formula & system & theory & remark & mean separation of the defect's boron atom from 3 neighbouring nitrogen atoms [Å] \\
\hline
alpha-gallium nitride & B–In complex (B_Ga–In_Ga), charge state 0, C1 symmetry & HSE06 at r2SCAN's lattice & the defect has a further local mode, which wasn't calculated & 1.648 \\